Calculated properties

Compound & Symmetry & Theory & Result \\
\hline
Nb$_2$CoRh & C2/m, #12 & r²SCAN & mass per unit volume 9.686 g/cm3; average nearest-neighbor distance ⟨d$_{NN}$⟩ 2.657 Å; lattice parameter a 9.011 Å; b lattice parameter 5.521 Å; c-axis lattice parameter 6.556 Å; ∠(a, c) of the conventional cell 133.0 ° \\
Ta3NbNi12 & Immm & r²SCAN & mass per unit volume 11.55 g/cm3; average nearest-neighbor distance ⟨d$_{NN}$⟩ 2.544 Å; lattice parameter a 5.094 Å; b lattice parameter 7.428 Å; c-axis lattice parameter 10.18 Å; mean Ta–neighbor distance (12 nearest neighbors) 2.573 Å \\
MgZnSiO$_4$ & P2/m, #10 & GGA-PBEsol & mass per unit volume 4.782 g/cm3; average nearest-neighbor distance ⟨d$_{NN}$⟩ 1.862 Å; lattice parameter a 4.966 Å; b lattice parameter 2.800 Å; c-axis lattice parameter 9.079 Å; ∠(a, c) of the conventional cell 90.46 ° \\
NbMoW$_2$ & Imm2, #44 & r²SCAN & mass per unit volume 14.20 g/cm3; average nearest-neighbor distance ⟨d$_{NN}$⟩ 2.750 Å; lattice parameter a 3.192 Å; b lattice parameter 4.520 Å; c-axis lattice parameter 18.05 Å; mean Mo–neighbor distance (8 nearest neighbors) 2.765 Å \\
Ta$_4$Mo$_3$ & P6/mmm, #191 & r²SCAN & mass per unit volume 13.77 g/cm3; average nearest-neighbor distance ⟨d$_{NN}$⟩ 2.690 Å; lattice parameter a 5.140 Å; c-axis lattice parameter 5.331 Å; mean Mo–neighbor distance (4 nearest neighbors) 2.570 Å \\
BiSb2As5Te6 & Pm & r²SCAN & mass per unit volume 6.357 g/cm3; average nearest-neighbor distance ⟨d$_{NN}$⟩ 2.773 Å; lattice parameter a 7.133 Å; b lattice parameter 4.141 Å; c-axis lattice parameter 14.33 Å; ∠(a, c) of the conventional cell 100.6 ° \\
Cs$_3$RbSn$_4$Bi$_4$ & Cm, #8 & r²SCAN & mass per unit volume 5.728 g/cm3; average nearest-neighbor distance ⟨d$_{NN}$⟩ 3.291 Å; lattice parameter a 29.43 Å; b lattice parameter 4.616 Å; c-axis lattice parameter 7.956 Å; ∠(a, c) of the conventional cell 105.7 ° \\
Nb$_2$Ir$_6$Al$_3$Si & I4mm, #107 & r²SCAN & mass per unit volume 14.21 g/cm3; average nearest-neighbor distance ⟨d$_{NN}$⟩ 2.580 Å; lattice parameter a 4.103 Å; c-axis lattice parameter 20.11 Å; mean Al–neighbor distance (8 nearest neighbors) 2.567 Å; mean Si–neighbor distance (8 nearest neighbors) 2.538 Å \\
In$_2$AlGaS$_4$ & C2, #5 & GGA-PBEsol & mass per unit volume 4.078 g/cm3; average nearest-neighbor distance ⟨d$_{NN}$⟩ 2.446 Å; lattice parameter a 9.811 Å; b lattice parameter 7.964 Å; c-axis lattice parameter 5.947 Å; ∠(a, c) of the conventional cell 127.2 ° \\
La$_4$Pt$_2$Pd$_2$AsP$_3$ & Imm2, #44 & r²SCAN & mass per unit volume 8.534 g/cm3; average nearest-neighbor distance ⟨d$_{NN}$⟩ 2.687 Å; lattice parameter a 4.281 Å; b lattice parameter 16.23 Å; c-axis lattice parameter 7.430 Å; mean P–neighbor distance (3 nearest neighbors) 2.453 Å \\
Ti2Rh8ZnIn3Ga2 & I4/mmm & r²SCAN & mass per unit volume 10.23 g/cm3; average nearest-neighbor distance ⟨d$_{NN}$⟩ 2.647 Å; lattice parameter a 6.103 Å; c-axis lattice parameter 12.79 Å; mean Zn–neighbor distance (8 nearest neighbors) 2.616 Å; mean In–neighbor distance (8 nearest neighbors) 2.710 Å \\
BaSr$_5$Sn$_2$Te$_8$ & Amm2, #38 & HSE & mass per unit volume 5.075 g/cm3; average nearest-neighbor distance ⟨d$_{NN}$⟩ 3.244 Å; lattice parameter a 13.37 Å; b lattice parameter 9.403 Å; c-axis lattice parameter 9.543 Å; mean Ba–neighbor distance (6 nearest neighbors) 3.391 Å \\
AlGa3Ge4O14 & P1 & r²SCAN & mass per unit volume 4.745 g/cm3; average nearest-neighbor distance ⟨d$_{NN}$⟩ 1.755 Å; lattice parameter a 5.349 Å; b lattice parameter 5.384 Å; c-axis lattice parameter 9.838 Å; mean Al–neighbor distance (5 nearest neighbors) 1.848 Å \\
Ba$_3$Ti$_2$MnO$_9$ & P$\bar{3}$m1, #164 & GGA-PBEsol & mass per unit volume 6.418 g/cm3; average nearest-neighbor distance ⟨d$_{NN}$⟩ 2.116 Å; lattice parameter a 5.565 Å; c-axis lattice parameter 6.816 Å; mean Ti–neighbor distance (6 nearest neighbors) 1.985 Å \\
Y3Pt2Cd4 & C2/m & r²SCAN & mass per unit volume 8.868 g/cm3; average nearest-neighbor distance ⟨d$_{NN}$⟩ 2.851 Å; lattice parameter a 13.57 Å; b lattice parameter 4.013 Å; c-axis lattice parameter 9.297 Å; ∠(a, c) of the conventional cell 125.1 ° \\
Cu$_4$Sn$_2$Te$_5$S & P1, #1 & GGA-PBEsol & mass per unit volume 6.099 g/cm3; average nearest-neighbor distance ⟨d$_{NN}$⟩ 2.458 Å; lattice parameter a 7.265 Å; b lattice parameter 7.280 Å; c-axis lattice parameter 7.302 Å; mean S–neighbor distance (4 nearest neighbors) 2.323 Å \\
Ba$_2$HgIn & Immm, #71 & GGA-PBEsol & mass per unit volume 6.921 g/cm3; average nearest-neighbor distance ⟨d$_{NN}$⟩ 3.582 Å; mean Hg–neighbor distance (8 nearest neighbors) 3.582 Å \\
Mg6 S1 Se4 Te1 & C2/m, monoclinic & HSE & mass per unit volume 4.140 g/cm3; average nearest-neighbor distance ⟨d$_{NN}$⟩ 2.665 Å; lattice parameter a 6.736 Å; b lattice parameter 11.67 Å; c-axis lattice parameter 6.718 Å; ∠(a, c) of the conventional cell 109.3 ° \\
Ta$_2$Pt$_2$SiGe & Pmn2$_1$, #31 & r²SCAN & mass per unit volume 15.22 g/cm3; average nearest-neighbor distance ⟨d$_{NN}$⟩ 2.492 Å; lattice parameter a 3.833 Å; b lattice parameter 6.483 Å; c-axis lattice parameter 7.490 Å; mean Si–neighbor distance (9 nearest neighbors) 2.607 Å \\
HfZrTiTe$_3$Se$_3$ & Cm, #8 & r2SCAN+D3(BJ) & mass per unit volume 6.390 g/cm3; average nearest-neighbor distance ⟨d$_{NN}$⟩ 2.679 Å; lattice parameter a 14.45 Å; b lattice parameter 3.795 Å; c-axis lattice parameter 9.325 Å; ∠(a, c) of the conventional cell 107.7 ° \\
Zr$_3$S$_5$Te & R3, #146 & HSE06+D3 & mass per unit volume 4.123 g/cm3; average nearest-neighbor distance ⟨d$_{NN}$⟩ 2.592 Å; lattice parameter a 6.427 Å; c-axis lattice parameter 18.97 Å; mean Zr–neighbor distance (6 nearest neighbors) 2.613 Å \\
Ga4B2N4AsP & Cm & HSE & mass per unit volume 5.408 g/cm3; average nearest-neighbor distance ⟨d$_{NN}$⟩ 1.793 Å; lattice parameter a 5.716 Å; b lattice parameter 9.322 Å; c-axis lattice parameter 5.716 Å; ∠(a, c) of the conventional cell 111.2 ° \\
Pb$_2$Sn$_2$TeSe$_3$ & Cm, #8 & r2SCAN+rVV10 & mass per unit volume 7.205 g/cm3; average nearest-neighbor distance ⟨d$_{NN}$⟩ 2.832 Å; lattice parameter a 12.61 Å; b lattice parameter 8.715 Å; c-axis lattice parameter 8.940 Å; ∠(a, c) of the conventional cell 107.5 ° \\
MoNi$_4$Pd$_2$Zn & P$\bar{4}$m2, #115 & r²SCAN & mass per unit volume 10.13 g/cm3; average nearest-neighbor distance ⟨d$_{NN}$⟩ 2.578 Å; mean Pd–neighbor distance (12 nearest neighbors) 2.604 Å; mean Ni–neighbor distance (12 nearest neighbors) 2.604 Å \\